Calculated properties

Compound; Space group; Case; Theory; Remark; Result; lab value
NiSnTi2; #40; (100) facet, d_slab = 9.1 Å; PBEsol; doubtful: it includes the strain energy of another functional's geometry; surface energy 1.48 J/m2; -
Bi2Sb2Se3Te3; -; nanosheet; LDA; -; "theoretical widest gap near the Fermi level 0.680 eV; theoretical gap between filled and empty levels 0.680 eV"; -
B1 barium telluride; -; -; HSEsol; -; theoretical band gap 2.12 eV; -
ordered MoS1.25Se0.75; #6; neutral H interstitial (H_i), 24-atom cell, μi = μi(pure element); LDA; doubtful: it includes the strain energy of another functional's geometry; formation energy 0.90 eV; -
Ga5InN6; #8; neutral missing N atom (v_N) (site 1 of 6), 36-atom cell, μi = μi(pure element); LDA; doubtful: it includes the strain energy of another functional's geometry; formation energy 2.67 eV; -
rutile CrO2; P42/mnm; -; PBEsol; -; "lattice constant a 4.400 Å; lattice constant c 2.895 Å; density 4.978 g/cm³; mean distance to the nearest neighbour 1.887 Å; shortest distance between two atoms 1.887 Å"; a = 4.42, c = 2.92 Å (rutile), density = 4.9 g/cm³
MgZr; #166; (11-20) facet, d_slab = 9.1 Å; r2SCAN; -; work function 3.33 eV; -
LiInTe2; P3m1; (11-20) surface, 4.6 Å film; PBE+D3(BJ); -; electron affinity 3.55 eV; -
S2TlY; #166; (11-20) facet, d_slab = 4.0 Å; r2SCAN; -; surface energy 0.54 J/m2; -
WMoO6; Pm; sheet, 2 layers; r2SCAN; -; hole mass (harmonic mean over directions) 1.194 m_e; -
Al2MnNi; #123; (110) facet, d_slab = 9.9 Å; LDA; doubtful: it includes the strain energy of another functional's geometry; surface energy 2.20 J/m2; -
cubic perovskite STO; -; La at the Sr position (La_Sr), substitution level 1/8; LAK; doubtful: it includes the strain energy of another functional's geometry; substitution energy -0.93 eV; -